We ran r2SCAN on a crystalline Zr$_{3}$HfC$_{4}$ gate on a-Al$_{2}$O$_{3}$ (remark: a learned potential made the glass) and found that its vacuum work function of the separated metal slab is 3.911 eV and its unrelaxed work of separation is 1.626 J/m2. We ran r2SCAN on a LuPt gate on a-ZrO$_{2}$ (remark: a learned potential made the glass) and found that its vacuum work function of the separated metal slab is 3.256 eV and its unrelaxed work of separation is 3.169 J/m2. We ran r2SCAN on a crystalline Mo$_{3}$NbN$_{4}$ gate on a-Al$_{2}$O$_{3}$ (remark: a learned potential made the glass) and found that its vacuum work function of the separated metal slab is 3.519 eV and its unrelaxed work of separation is 1.489 J/m2. When a crystalline V$_{3}$NbC$_{4}$ gate on a-Al$_{2}$O$_{3}$ is calculated with r2SCAN (remark: a learned potential made the glass), the vacuum work function of the separated metal slab is 4.080 eV and the unrelaxed work of separation is 0.995 J/m2. We ran r2SCAN on a Re$_{3}$W gate on a-ZrO$_{2}$ (remark: a learned potential made the glass) and found that its vacuum work function of the separated metal slab is 4.509 eV and its unrelaxed work of separation is 3.072 J/m2. When a crystalline Ti$_{3}$Os gate on a-HfO$_{2}$, with 7 interfacial O atoms per nm² is calculated with r2SCAN (remark: a learned potential made the glass), the vacuum work function of the separated metal slab is 4.723 eV and the unrelaxed work of separation is 3.959 J/m2. When a crystalline NbTiN$_{2}$ gate on a-HfO$_{2}$, with 2 interfacial O atoms per nm² is calculated with r2SCAN (remark: a learned potential made the glass), the vacuum work function of the separated metal slab is 4.537 eV and the unrelaxed work of separation is 3.129 J/m2. We ran r2SCAN on Mo3W on amorphous ZrO2 (remark: a learned potential made the glass) and found that its vacuum work function of the separated metal slab is 4.094 eV and its unrelaxed work of separation is 3.002 J/m2. We ran r2SCAN on a crystalline TiVC$_{2}$ gate on a-ZrO$_{2}$, with 7 interfacial O atoms per nm² (remark: a learned potential made the glass) and found that its vacuum work function of the separated metal slab is 5.575 eV. We ran r2SCAN on a crystalline V gate on a-HfSiO$_{4}$, with 7 interfacial O atoms per nm² (remark: a learned potential made the glass) and found that its vacuum work function of the separated metal slab is 4.723 eV and its unrelaxed work of separation is 1.491 J/m2. We ran r2SCAN on a crystalline W gate on a-ZrO$_{2}$, with 2 interfacial O atoms per nm² (remark: a learned potential made the glass) and found that its vacuum work function of the separated metal slab is 5.009 eV and its unrelaxed work of separation is 3.995 J/m2. When crystalline Ta3TiN4 on amorphous HfO2 with 2 O/nm² between them is calculated with r2SCAN (remark: a learned potential made the glass), the vacuum work function of the separated metal slab is 4.675 eV and the unrelaxed work of separation is 3.798 J/m2. We ran r2SCAN on a largely disordered Al$_{3}$Sr gate on a-Al$_{2}$O$_{3}$, with 4.5 interfacial O atoms per nm² (remark: a learned potential made the glass) and found that its vacuum work function of the separated metal slab is 2.867 eV. When a largely disordered NiZr gate on a-HfO$_{2}$ is calculated with r2SCAN (remark: a learned potential made the glass), the vacuum work function of the separated metal slab is 3.456 eV and the unrelaxed work of separation is 4.011 J/m2. We ran r2SCAN on a crystalline Re gate on a-ZrO$_{2}$, with 4.5 interfacial O atoms per nm² (remark: a learned potential made the glass) and found that its vacuum work function of the separated metal slab is 5.418 eV and its unrelaxed work of separation is 2.230 J/m2. When Co3Ga on amorphous Al2O3 is calculated with r2SCAN (remark: a learned potential made the glass), the vacuum work function of the separated metal slab is 4.341 eV and the unrelaxed work of separation is 1.003 J/m2. When a crystalline Cd gate on a-Al$_{2}$O$_{3}$ is calculated with r2SCAN (remark: a learned potential made the glass), the vacuum work function of the separated metal slab is 4.095 eV and the unrelaxed work of separation is 0.432 J/m2. When a crystalline HfMoC$_{2}$ gate on a-Al$_{2}$O$_{3}$, with 4.5 interfacial O atoms per nm² is calculated with r2SCAN (remark: a learned potential made the glass), the vacuum work function of the separated metal slab is 4.914 eV. We ran r2SCAN on a largely disordered Zr$_{3}$Cu gate on a-ZrO$_{2}$, with 4.5 interfacial O atoms per nm² (remark: a learned potential made the glass) and found that its vacuum work function of the separated metal slab is 3.803 eV. When Ta3Al on amorphous ZrO2 is calculated with r2SCAN (remark: a learned potential made the glass), the vacuum work function of the separated metal slab is 4.105 eV and the unrelaxed work of separation is 2.759 J/m2. We ran r2SCAN on a crystalline IrPt gate on a-ZrO$_{2}$, with 2 interfacial O atoms per nm² (remark: a learned potential made the glass) and found that its vacuum work function of the separated metal slab is 5.992 eV and its unrelaxed work of separation is 1.723 J/m2. When a largely disordered Al$_{3}$Pt gate on a-Al$_{2}$O$_{3}$ is calculated with r2SCAN (remark: a learned potential made the glass), the vacuum work function of the separated metal slab is 4.158 eV and the unrelaxed work of separation is 2.216 J/m2. When an Ir$_{3}$Sr gate on a-ZrO$_{2}$ is calculated with r2SCAN (remark: a learned potential made the glass), the vacuum work function of the separated metal slab is 2.546 eV and the unrelaxed work of separation is 2.297 J/m2. When a crystalline Ta gate on a-HfSiO$_{4}$, with 7 interfacial O atoms per nm² is calculated with r2SCAN (remark: a learned potential made the glass), the vacuum work function of the separated metal slab is 4.636 eV and the unrelaxed work of separation is 1.141 J/m2.